DFT results

Sc6Co3In2Ga [Cmmm] by r²SCAN (remark: doubtful) → G$_{VRH}$ 53.54 GPa, Young's modulus E in the Hill approximation 133.2 GPa, highest phonon frequency at q = 0 for the cell used in the calculation 268.1 1/cm, mixing enthalpy with respect to P4/mmm Sc$_{2}$CoIn and P4/mmm Sc$_{2}$CoGa 12.35 meV atom⁻¹, Hill-averaged Poisson ratio 0.244, longitudinal wave velocity of the polycrystalline aggregate 5.323 km/s
Cd$_{2}$BaO$_{3}$ [P-3m1] by PBEsol → G$_{VRH}$ 32.73 GPa, Young's modulus E in the Hill approximation 89.55 GPa, C11 158.1 GPa, C12 101.8 GPa, C13 84.29 GPa
CdRb$_{2}$Cl$_{2}$Br$_{2}$ [I4/mmm] by PET-OMat-S+D3(BJ) (machine-learned potential) → G$_{VRH}$ 7.07 GPa, Young's modulus E in the Hill approximation 18.98 GPa, C11 39.35 GPa, C12 9.79 GPa, C13 11.66 GPa, C33 35.58 GPa
Pb$_{3}$GeO$_{6}$ [R-3] by MACE-MPA-0 (machine-learned potential) → G$_{VRH}$ 46.31 GPa, Young's modulus E in the Hill approximation 122.6 GPa, C11 185.7 GPa, C12 92.56 GPa, C13 69.47 GPa, C33 207.5 GPa
In$_{2}$PSb [Pmc2$_{1}$] by PBEsol → G$_{VRH}$ 24.41 GPa, Young's modulus E in the Hill approximation 63.40 GPa, Hill-averaged Poisson ratio 0.299, Vickers hardness predicted by an empirical model 3.685 GPa, longitudinal wave velocity of the polycrystalline aggregate 3.990 km/s, S-wave velocity of the polycrystalline material 2.137 km/s
Be2Zn2SeTe3 [Cm] by PET-MAD-S 1.6 (machine-learned potential) → G$_{VRH}$ 32.96 GPa, Young's modulus E in the Hill approximation 82.13 GPa, Hill-averaged Poisson ratio 0.246, longitudinal wave velocity of the polycrystalline aggregate 4.303 km/s, S-wave velocity of the polycrystalline material 2.497 km/s, Debye temperature (elastic) 286.1 K
ScIr2In [Fm-3m] by r²SCAN (remark: doubtful: differences from other cells or methods may come from unequal k-meshes, smearings or other settings) → G$_{VRH}$ 73.74 GPa, Young's modulus E in the Hill approximation 196.2 GPa, C11 243.1 GPa, C12 168.2 GPa
Y3ZrTi2N6 [C2/m] by PET-OMAD-S (machine-learned potential) → G$_{VRH}$ 146.0 GPa, Young's modulus E in the Hill approximation 357.9 GPa, highest phonon frequency at q = 0 for the cell used in the calculation 599.8 1/cm, mixing enthalpy with respect to R-3m YTiN$_{2}$ and R-3m YZrN$_{2}$ 13.76 meV atom⁻¹, Hill-averaged Poisson ratio 0.226, longitudinal wave velocity of the polycrystalline aggregate 8.131 km/s